{"compound": "Ti2Ni3Pd3 intermetallic", "space_group": "C222", "method": "LDA", "heat of formation [eV atom⁻¹]": -0.52}
{"compound": "YRu2GeSi", "space_group": "I4mm", "method": "MS2", "heat of formation [eV atom⁻¹]": -0.75}